Task: estimate the r2SCAN meta-GGA result for fluorine impurity at the CSL Σ5 (310)[001] symmetric tilt boundary in fcc copper (one segregated atom for every 0.81 nm² of boundary) (remark: not checked against measurements).
Answer: solute segregation energy at the fracture surface, lowest-energy site of both surfaces, relative to a substitutional site in bulk Cu (negative means attraction to the surface) -2.77 eV